First-principles data

With DFT-r2SCAN, we obtain for a Zn atom (bonded to 5 O; 3.36 Å from the defect) at interstitial H (charge -1; as a hydroxyl; nearest metals Zn at 2.5 Å, In at 2.7 Å, In at 2.7 Å, Zn at 3.1 Å and In at 3.3 Å) in amorphous InGaZnO4 of low density (5.24 g/cm³) (remark: not checked against measurements; a learned potential made the glass; it may ionize in a larger cell; metals trap two of the electrons, and in HSE06 such forms are almost never as stable as charge +1; includes a lasting rearrangement of the glass; without the cell's charged background, about 0.2 eV higher per unit of positive charge; with the core hole its sign may differ) an initial-state chemical shift of the Zn 1s binding energy from its mean in the defect-free film of -0.02 eV and a change in the atom's initial-state Zn 1s binding energy on introducing the defect of 0.21 eV.

With DFT-r2SCAN, we obtain for a Zn atom (neighbours O at 1.92, 1.97, 1.98 and 2.06 Å; nearest metal Zn at 2.86 Å) in amorphous multicomponent oxide with In, Ga and Zn cations in a mole ratio of 1:1:2 (non-defective cell, melt-quench realization 3) (remark: not checked against measurements; a learned potential made the glass) an initial-state chemical shift of the Zn 1s binding energy from its mean in the defect-free film of -0.20 eV.

With DFT-r2SCAN, we obtain for a Zn atom (bonded to 4 O; 2.63 Å from the defect) at interstitial H (charge -1; as a hydroxyl; nearest metals Zn at 2.5 Å, Ga at 2.5 Å, In at 2.6 Å, Zn at 2.6 Å and Zn at 2.9 Å) in amorphous multicomponent oxide with In, Ga and Zn cations in a mole ratio of 1:3:6 (remark: not checked against measurements; a learned potential made the glass; metals trap two of the electrons, and in HSE06 such forms are almost never as stable as charge +1; includes a lasting rearrangement of the glass; without the cell's charged background, about 0.2 eV higher per unit of positive charge; with the core hole its sign may differ) an initial-state chemical shift of the Zn 1s binding energy from its mean in the defect-free film of -0.37 eV and a change in the atom's initial-state Zn 1s binding energy on introducing the defect of -0.21 eV.